Computed values

compound, symmetry, theory, result
Co₃Mn₅, Cmmm, r2SCAN+rVV10, modulus of rigidity 104 GPa; Young's modulus 253 GPa
SbSe₄Te, P2/m, "derived from Eliashberg theory (on r2SCAN's linear response, with PBEsol's spin-orbit correction)", thermodynamic critical field μ₀H_c(T = 0 K) 56 mT
As₄CdGa₄S(11-20) slab, R3m, r2SCAN meta-GGA, E_surf 0.65 J m⁻²
In₂O₉Sc₄, P-1, r2SCAN+rVV10, bulk modulus B 188 GPa
Ni₆SbTe₂, I4mm, r2SCAN+rVV10, modulus of rigidity 50 GPa; Young's modulus 132 GPa
Hf₃O₈Sn, P1, "r2SCAN, of the electrons alone, at long wavelengths", birefringence 0.083; index of refraction (n) 2.112
GaSiTe, R-3m, r2SCAN+rVV10, density ρ 4.69 g/cc; energy above the convex hull of competing phases 25 meV/atom; cohesion energy 3.70 eV per atom
layered perovskite Ca₃O₇Ti₂, -, Boltzmann equation in r2SCAN, "fraction of the phonon thermal conductivity carried by interband tunneling at 300 K (r2SCAN BTE) 31.91 %; ratio of maximum to minimum directional lattice thermal conductivity at 300 K from the Boltzmann transport equation with the r2SCAN functional 1.09; r2SCAN BTE phonon thermal conductivity κph in the direction of poorest heat conduction at 300 K 3.32 W m-1 K-1; average phonon broadening relative to mode frequency at 300 K from the BTE with the r2SCAN functional 3.78 %; lattice thermal conductivity (κxx + κyy + κzz)/3 at 300 K (r2SCAN, BTE) 3.50 W m-1 K-1"